Simulation summary

[r2SCAN] CuMnTiS4 [Imma]: E_form = -1.08 eV/atom
[r2SCAN+rVV10] triclinic C16H20N10O8Zn [P-1]: mean Bader atomic volume of zinc = 8.9 Å³, mean Bader atomic volume of carbon = 8.9 Å³, mean Bader atomic volume of oxygen = 17.7 Å³, mean Bader atomic volume of nitrogen = 13.3 Å³, mean Bader atomic volume of hydrogen = 4.3 Å³